Q: What does r²SCAN give for an O atom (bonded to 1 In and 2 Ga; to 1 In and 3 Ga without the defect; 2.04 Å from the defect) at interstitial H (charge -1; as a hydroxyl; nearest metals Ga at 2.4 Å, Ga at 2.6 Å, Ga at 2.7 Å, Ga at 2.7 Å and Ga at 2.8 Å) in amorphous In-Ga oxide (In:Ga = 1:5) (remark: such values missed their lab check; a learned potential made the glass; metals trap two of the electrons, and in HSE06 such forms are almost never as stable as charge +1)?
A: The quadrupole coupling C_Q of ¹⁷O is 3.90 MHz and the field-gradient asymmetry η is 0.35.

Q: What does LAK on r2SCAN geometries give for an O atom (bonded to 3 In and 1 Ga; 3.69 Å from the defect) at interstitial H (charge -1; as H on metal; nearest metals In at 1.7 Å, In at 2.3 Å, Ga at 3.0 Å, In at 3.1 Å and Ga at 3.1 Å) in a-InGaO (In:Ga = 1:2) (remark: such values missed their lab check; a learned potential made the glass; usually not the lowest form at this charge)?
A: The quadrupole coupling C_Q of ¹⁷O is -2.33 MHz.

Q: What does HSE06 on r2SCAN geometries give for an O atom (bonded to 2 In and 2 Zn; 3.26 Å from the defect) at an O vacancy holding one H (charge -1; as H on metal; the missing O was bonded to 1 In and 2 Zn; nearest metals Zn at 1.9 Å, Zn at 2.0 Å, In at 2.4 Å, In at 2.7 Å and Zn at 2.8 Å) in amorphous phase of In-Ga-Zn-O with 5:1:6 cation stoichiometry (remark: such values missed their lab check; a learned potential made the glass; metals trap two of the electrons, and in HSE06 such forms are almost never as stable as charge +1)?
A: The quadrupole coupling C_Q of ¹⁷O is 1.83 MHz.

Task: estimate the LAK on r2SCAN geometries result for an O atom (bonded to 1 In, 1 Ga and 1 Zn; 3.52 Å from the defect) at an O vacancy with one H 2.3 Å away (charge -1; as H on metal; the missing O was bonded to 2 In and 1 Ga; the metals nearest to the vacant site are Ga at 1.4 Å, In at 1.8 Å, In at 2.2 Å, Ga at 3.3 Å and Zn at 3.5 Å) in amorphous InGaZnO<sub>4</sub> cooled from the melt at 3 K/ps (remark: such values missed their lab check; a learned potential made the glass; metals trap two of the electrons, and in HSE06 such forms are almost never as stable as charge +1).
Answer: quadrupole coupling C_Q of ¹⁷O 3.58 MHz